Computed values

compound	symmetry	system	theory	result
monoclinic Zr₉O₁₀	#5	compare: mixture	DFT (PBEsol)	volume in PBEsol 12.23 Å³ per atom; formation energy in PBEsol -2.873 eV per atom
tetragonal MnFe₄CoRh₂	#99	compare: elements	DFT (PBEsol)	volume in PBEsol 12.09 Å³ per atom; formation energy in PBEsol 0.044 eV per atom; largest moment on an atom in PBEsol 3.04 μB